Calculated properties

monoclinic HfO2 (P21/c), F on O's site next to La on Hf's site, charge 0, on the O site with 3 Hf at 2.04 to 2.14 Å, atom: O with 2 Hf at 1.98 to 2.09 Å and 1 La at 2.24 Å, 2.2 Å from the defect by DFT (r2SCAN) -> O Bader charge q (ground state) -1.29 e, Δq_Bader(O) relative to the pristine bulk 0.00 e